| Compound | Symmetry | Theory | Remark | Result |
|---|---|---|---|---|
| GaRuPdHf | F-43m | MACE-MPA-0 (machine-learned potential) | - | shear modulus (VRH average) 30.87 GPa; Hill Young's modulus E_H 87.55 GPa; stiffness matrix element C11 188.7 GPa; stiffness matrix element C12 172.6 GPa; stiffness matrix element C44 69.11 GPa; Poisson's ratio (Hill) 0.418 |
| Cu₄Au | I4/mmm | PET-MAD-S 1.6 (machine-learned potential) | - | shear modulus (VRH average) 43.10 GPa; Hill Young's modulus E_H 116.9 GPa; stiffness matrix element C11 198.4 GPa; stiffness matrix element C12 99.35 GPa; stiffness matrix element C13 125.9 GPa; stiffness matrix element C33 136.4 GPa |
| Fe7Rh3PdNi3 | P4mm | PET-OMat-S (machine-learned potential) | - | shear modulus (VRH average) 87.47 GPa; Hill Young's modulus E_H 219.9 GPa; stiffness matrix element C11 295.5 GPa; stiffness matrix element C12 26.88 GPa; stiffness matrix element C13 120.8 GPa; stiffness matrix element C33 232.3 GPa |
| AlTlCs₂Cl₆ | Fm-3m | PET-OMAD-S+D3(BJ) (machine-learned potential) | - | shear modulus (VRH average) 9.61 GPa; Hill Young's modulus E_H 25.74 GPa; stiffness matrix element C11 57.77 GPa; stiffness matrix element C12 11.20 GPa; stiffness matrix element C44 4.79 GPa; Poisson's ratio (Hill) 0.340 |
| Al₃Ga₂Sc₃P₈ | Cmm2 | PET-OMAD-S (machine-learned potential) | - | shear modulus (VRH average) 12.18 GPa; Hill Young's modulus E_H 34.66 GPa; Poisson's ratio (Hill) 0.423; longitudinal sound speed in the polycrystalline material 5.685 km/s; isotropic aggregate V_S 2.079 km/s; Debye characteristic temperature from elastic data 250.0 K |
| In₄Co₆NiAu | P3m1 | MACE-MPA-0 (machine-learned potential) | - | shear modulus (VRH average) 26.32 GPa; Hill Young's modulus E_H 73.77 GPa; stiffness matrix element C11 202.3 GPa; stiffness matrix element C12 101.5 GPa; stiffness matrix element C13 86.17 GPa; stiffness matrix element C33 177.4 GPa |
| Ni₂Mn | Immm | SevenNet-l3i5 (machine-learned potential) | not the ground state | shear modulus (VRH average) 63.10 GPa; Hill Young's modulus E_H 161.6 GPa; Poisson's ratio (Hill) 0.281; longitudinal sound speed in the polycrystalline material 4.908 km/s; isotropic aggregate V_S 2.711 km/s; Debye characteristic temperature from elastic data 403.0 K |
| Bi₄HgMgCa₂ | I-4m2 | MACE-MPA-0 (machine-learned potential) | - | shear modulus (VRH average) 11.50 GPa; Hill Young's modulus E_H 31.07 GPa; stiffness matrix element C11 57.15 GPa; stiffness matrix element C12 30.26 GPa; stiffness matrix element C13 24.80 GPa; stiffness matrix element C33 43.79 GPa |
| AlW8 | I4/mmm | MACE-MPA-0 (machine-learned potential) | - | shear modulus (VRH average) 112.7 GPa; Hill Young's modulus E_H 301.0 GPa; stiffness matrix element C11 416.1 GPa; stiffness matrix element C12 236.8 GPa; stiffness matrix element C13 233.7 GPa; stiffness matrix element C33 511.2 GPa |
| CoCu6Al | P4/mmm | EAM (force field) | - | shear modulus (VRH average) 28.00 GPa; Hill Young's modulus E_H 76.44 GPa; Poisson's ratio (Hill) 0.365; longitudinal sound speed in the polycrystalline material 4.099 km/s; isotropic aggregate V_S 1.891 km/s; Debye characteristic temperature from elastic data 274.1 K |
| Mg₃HgSTe₃ | R3m | MACE-MPA-0 (machine-learned potential) | - | shear modulus (VRH average) 13.96 GPa; Hill Young's modulus E_H 37.24 GPa; stiffness matrix element C11 60.38 GPa; stiffness matrix element C12 29.77 GPa; stiffness matrix element C13 22.89 GPa; stiffness matrix element C33 64.32 GPa |
| PtRh₆ | C2/m | MACE-MPA-0 (machine-learned potential) | - | shear modulus (VRH average) 137.3 GPa; Hill Young's modulus E_H 354.7 GPa; Poisson's ratio (Hill) 0.292; longitudinal sound speed in the polycrystalline material 5.892 km/s; isotropic aggregate V_S 3.193 km/s; Debye characteristic temperature from elastic data 436.9 K |